Calculated properties

Calculations on TiTe4 (P4/mcc, tetragonal) with MACE-MPA-0 (machine-learned potential) yield a shear modulus (Hill average) of 22.53 GPa, a Young's modulus (Hill average) of 55.09 GPa, an elastic constant C11 of 80.20 GPa, an elastic constant C12 of 27.29 GPa, an elastic constant C13 of 9.48 GPa and an elastic constant C33 of 55.38 GPa.

Calculations on the (11-20) Ir3Co surface (P-6m2, hexagonal) (4.0 Å thick) with optB88-vdW yield a work function of 4.60 eV.